{"compound": "GeSi3", "space_group": "Pmn21", "system": "+3% biaxial strain in the (010) plane", "method": "DFT (PBE)", "strain energy [meV atom⁻¹]": 21.54, "mean biaxial stress (tension positive) [GPa]": 5.186}
{"compound": "trigonal ordered Cd0.5Zn0.5Te", "space_group": "P3m1", "system": "-1.6% biaxial strain in the (0001) plane", "method": "bond-order (force field)", "strain energy [meV atom⁻¹]": 3.053, "mean biaxial stress (tension positive) [GPa]": -1.097}
{"compound": "2H-tin(IV) sulfide", "system": "-2.4% biaxial strain in the (0001) plane", "method": "PBE+D3(BJ)", "strain energy [meV atom⁻¹]": 12.87, "mean biaxial stress (tension positive) [GPa]": -3.911}
{"compound": "tetragonal AgLi5O2S", "space_group": "P4/mmm", "system": "+0.75% uniaxial strain along [100]", "method": "MACE-MPA-0 (machine-learned potential)", "strain energy [meV atom⁻¹]": 0.192, "longitudinal stress in uniaxial tension (+) or compression (−) [GPa]": 0.588}
{"compound": "trigonal Pb3S2Se", "space_group": "P-3m1", "system": "+1.6% biaxial strain in the (0001) plane", "method": "PET-MAD-S 1.6 (machine-learned potential)", "strain energy [meV atom⁻¹]": 2.862, "mean biaxial stress (tension positive) [GPa]": 1.045}
{"compound": "rhombohedral GaInPAs", "space_group": "R3m", "system": "+0.5% biaxial strain in the (0001) plane", "method": "GFN1-xTB (tight binding)", "strain energy [meV atom⁻¹]": 0.430, "mean biaxial stress (tension positive) [GPa]": 0.562}
{"compound": "orthorhombic ordered Sn0.25Si0.75", "space_group": "Fmm2", "system": "-1.5% biaxial strain in the (010) plane", "method": "DFT (PBEsol)", "strain energy [meV atom⁻¹]": 4.713, "mean biaxial stress (tension positive) [GPa]": -2.026}
{"compound": "PbAl2S4", "space_group": "Cccm", "system": "-1% biaxial strain in the (001) plane", "method": "DFT (PBEsol)", "strain energy [meV atom⁻¹]": 1.578, "mean biaxial stress (tension positive) [GPa]": -1.054}
{"compound": "tetragonal Cu3NiRu", "space_group": "I4mm", "system": "-0.8% biaxial strain in the (110) plane", "method": "PET-OMat-S (machine-learned potential)", "strain energy [meV atom⁻¹]": 0.872, "mean biaxial stress (tension positive) [GPa]": -1.478}
{"compound": "rhombohedral ordered In1.5Ga0.5O3", "space_group": "R32", "system": "+2.25% biaxial strain in the (10-10) plane, other dimensions held", "method": "PET-OMat-S (machine-learned potential)", "strain energy [meV atom⁻¹]": 12.84, "mean biaxial stress (tension positive) [GPa]": 6.965}
{"compound": "monoclinic NbTiGeSi3", "space_group": "C2", "system": "+1% uniaxial strain along [100], other dimensions held", "method": "SevenNet-0 (machine-learned potential)", "strain energy [meV atom⁻¹]": 0.932, "longitudinal stress in uniaxial tension (+) or compression (−) [GPa]": 1.953}
{"compound": "tetragonal gallium antimonide", "space_group": "I-4m2", "system": "-2.25% uniaxial strain along [110], other dimensions held", "method": "DFT (PBEsol)", "remark": "doubtful", "strain energy [meV atom⁻¹]": 5.284}
{"compound": "tetragonal strontium hafnate", "space_group": "P4/mbm", "system": "-1.5% biaxial strain in the (110) plane", "method": "DFT (PBEsol)", "remark": "doubtful", "strain energy [meV atom⁻¹]": 7.932}
{"compound": "Cu6InSn", "space_group": "P4/mmm", "system": "-1% biaxial strain in the (001) plane", "method": "PBE+D3(BJ)", "remark": "doubtful", "strain energy [meV atom⁻¹]": 1.471}
{"compound": "monoclinic TiWTa4C6", "space_group": "C2/m", "system": "-2.4% biaxial strain in the (100) plane", "method": "PET-MAD-S 1.6 (machine-learned potential)", "strain energy [meV atom⁻¹]": 16.84, "mean biaxial stress (tension positive) [GPa]": -10.88}
{"compound": "tetragonal Ga3AsSb2", "space_group": "I-4m2", "system": "-3% biaxial strain in the (001) plane", "method": "LAK", "remark": "doubtful", "strain energy [meV atom⁻¹]": 14.57}
{"compound": "orthorhombic TaBiPb2O6", "space_group": "Amm2", "system": "-0.75% biaxial strain in the (001) plane", "method": "PET-OMat-S (machine-learned potential)", "strain energy [meV atom⁻¹]": 0.624, "mean biaxial stress (tension positive) [GPa]": -0.725}
{"compound": "monoclinic Zn6Cd2S7Se", "space_group": "Cm", "system": "+1.5% biaxial strain in the (010) plane", "method": "Stillinger-Weber (force field)", "strain energy [meV atom⁻¹]": 3.861, "mean biaxial stress (tension positive) [GPa]": 1.879}
{"compound": "rhombohedral WTa4C5", "space_group": "R-3m", "system": "-1.5% biaxial strain in the (0001) plane", "method": "MACE-MPA-0 (machine-learned potential)", "strain energy [meV atom⁻¹]": 9.472, "mean biaxial stress (tension positive) [GPa]": -9.334}
{"compound": "yttrium(III) chloride", "system": "two-dimensional (2D) nanosheet, +1.5% biaxial strain in its plane", "method": "r2SCAN meta-GGA", "strain energy [meV atom⁻¹]": 0.717, "mean in-plane 2D stress (positive = tensile) [N/m]": 0.391}
{"compound": "lanthanum dititanate pyrochlore", "system": "+1% uniaxial strain along [110]", "method": "CHGNet 0.3.0 (machine-learned potential)", "strain energy [meV atom⁻¹]": 0.667, "longitudinal stress in uniaxial tension (+) or compression (−) [GPa]": 1.582}
{"compound": "monoclinic VNbO5", "space_group": "Cm", "system": "+3% biaxial strain in the (001) plane", "method": "PET-OMAD-S (machine-learned potential)", "strain energy [meV atom⁻¹]": 20.59, "mean biaxial stress (tension positive) [GPa]": 6.836}
{"compound": "CeNi4Cd", "space_group": "F-43m", "system": "+1.5% uniaxial strain along [001]", "method": "DFT (PBE)", "strain energy [meV atom⁻¹]": 1.030, "longitudinal stress in uniaxial tension (+) or compression (−) [GPa]": 1.545}
{"compound": "tetradymite-type Sb2SeTe2", "system": "+3% biaxial strain in the (0001) plane, other dimensions held", "method": "PBE+D3(BJ)", "strain energy [meV atom⁻¹]": 16.52, "mean biaxial stress (tension positive) [GPa]": 2.813}
{"compound": "tetragonal nickel monoxide", "space_group": "P42/mmc", "system": "-2% uniaxial strain along [100]", "method": "SevenNet-l3i5 (machine-learned potential)", "strain energy [meV atom⁻¹]": 1.505, "longitudinal stress in uniaxial tension (+) or compression (−) [GPa]": -1.958}
{"compound": "monoclinic copper diselenite", "space_group": "C2/c", "system": "+1.5% biaxial strain in the (010) plane, other dimensions held", "method": "SevenNet-0+D3(BJ) (machine-learned potential)", "remark": "not the ground state", "strain energy [meV atom⁻¹]": 0.837, "mean biaxial stress (tension positive) [GPa]": 0.602}
{"compound": "wurtzite mercuric sulfide", "space_group": "P63mc", "system": "-3.6% uniaxial strain along [11-20], other dimensions held", "method": "DFT (PBE)", "strain energy [meV atom⁻¹]": 8.211, "longitudinal stress in uniaxial tension (+) or compression (−) [GPa]": -2.681}
{"compound": "CaSnO3", "space_group": "R-3", "system": "+1% uniaxial strain along [0001], other dimensions held", "method": "rigid-ion Morse (force field)", "strain energy [meV atom⁻¹]": 0.762, "longitudinal stress in uniaxial tension (+) or compression (−) [GPa]": 1.802}
{"compound": "ScGaP2O8", "space_group": "P-4", "system": "+1% biaxial strain in the (001) plane", "method": "DFT (PBEsol)", "strain energy [meV atom⁻¹]": 0.225, "mean biaxial stress (tension positive) [GPa]": 0.244}
{"compound": "tungsten disulphide", "system": "two-dimensional (2D) nanosheet, +1% uniaxial strain in its plane, at right angles to a shortest lattice vector", "method": "GFN1-xTB (tight binding)", "strain energy [meV atom⁻¹]": 1.019, "uniaxial stress (tension positive) [N/m]": 1.085}
{"compound": "hexagonal Co2PBr", "space_group": "P-6m2", "system": "-1% biaxial strain in the (0001) plane", "method": "MACE-MPA-0 (machine-learned potential)", "strain energy [meV atom⁻¹]": 1.225, "mean biaxial stress (tension positive) [GPa]": -1.281}
{"compound": "monoclinic Ni3Pt", "space_group": "C2/m", "system": "+1% uniaxial strain along [010]", "method": "SevenNet-0 (machine-learned potential)", "strain energy [meV atom⁻¹]": 0.835, "longitudinal stress in uniaxial tension (+) or compression (−) [GPa]": 2.091}